calcium metavanadate (CaV<sub>2</sub>O<sub>6</sub>) [C2/m], ε_[010] = -1%, uniaxial | DFT (LDA) (remark: doubtful) | mean electron effective mass: 4.75 electron masses
C<sub>8</sub>H<sub>8</sub>Br<sub>4</sub> [P2<sub>1</sub>/c] | MS1 (remark: doubtful) | mean electron effective mass: 2.39 electron masses
FH<sub>5</sub>Rb<sub>2</sub>Si [I4mm] | BEEF-vdW | mean electron effective mass: 0.60 electron masses
GaSSe [P1] | rMGGAC | mean electron effective mass: 0.49 electron masses
MgO<sub>3</sub>Sn<sub>2</sub> [Pmn2<sub>1</sub>], +2% biaxial strain parallel to (001) | DFT-r2SCAN | mean electron effective mass: 0.48 electron masses
LaSe<sub>4</sub>V [I4<sub>1</sub>/a] | DFT-r2SCAN | mean electron effective mass: 1.73 electron masses
MoSe<sub>6</sub>W<sub>2</sub> [P-6m2], at p = 0.5 GPa | optB88-vdW (remark: doubtful) | mean electron effective mass: 0.83 electron masses
C<sub>18</sub>H<sub>12</sub>F<sub>4</sub> [P-1], ε_[010] = -2%, uniaxial | non-SCC DFTB+LJ (tight binding) (remark: doubtful) | mean electron effective mass: 6.29 electron masses
Bi2Se3 [P21/m] | optB88-vdW | mean electron effective mass: 0.17 electron masses [experimental value: Bi2Se3 (R-3m): electron mass = 0.155 m_e]
Ge<sub>5</sub>S<sub>2</sub>SeTe<sub>2</sub> [I4mm] | mTASK | mean electron effective mass: 0.18 electron masses
Mg5ZnSTe5 [P3m1] | PBEsol+U+SOC | mean electron effective mass: 0.16 electron masses
MgK2SiTeSe3 [Cm], on the lattice of MgTl2SiTeSe3 | DFT-HSE06 | mean electron effective mass: 0.45 electron masses
lonsdaleite (carbon) | DFT-PBEsol | mean electron effective mass: 0.37 electron masses [experimental value: C (diamond, Fd-3m): electron mass = 0.386 m_e (single crystal, conductivity, time-resolved cyclotron resonance)]
Mg3SSe2 [P3m1] | DFT-HSE06 | mean electron effective mass: 0.23 electron masses
CaNaSb [F-43m] | PBEsol+D3 | mean electron effective mass: 0.20 electron masses
Cd<sub>3</sub>STe<sub>4</sub>Zn<sub>2</sub> [Cm], at p = 1 GPa | DFT (LDA) | mean electron effective mass: 0.06 electron masses
Pb5S2SeTe2 [C2/m] | DFT-PBEsol (remark: doubtful) | mean electron effective mass: 0.12 electron masses
C<sub>8</sub>H<sub>9</sub>NSe [P-1], +0.75% biaxial strain parallel to (001) | HSEsol | mean electron effective mass: 1.30 electron masses
CsLi2Br3 [P-4m2] | DFT-r2SCAN | mean electron effective mass: 0.37 electron masses
chalcopyrite BCuSe<sub>2</sub>, at p = 6 GPa | SCAN | mean electron effective mass: 0.41 electron masses
HgS<sub>2</sub>TeZn<sub>2</sub> [I-4m2], at p = 1.5 GPa | DFT-r2SCAN | mean electron effective mass: 0.11 electron masses
S<sub>2</sub>Sb [C2/m] | MGGAC | mean electron effective mass: 0.40 electron masses
cubic AgBSi$_4$N$_4$ [P-43m, cubic] | rMGGAC | mean electron effective mass: 0.49 electron masses
F<sub>6</sub>GaTl [R-3] | revTPSS | mean electron effective mass: 0.54 electron masses